1. hexagonal tungsten(IV) sulfide, Gd_W, 1 of 8 replaced: rVV10 (remark: doubtful) total spin magnetic moment of the cell 4.941 μB, maximum spin magnetic moment on a single atom 6.747 μB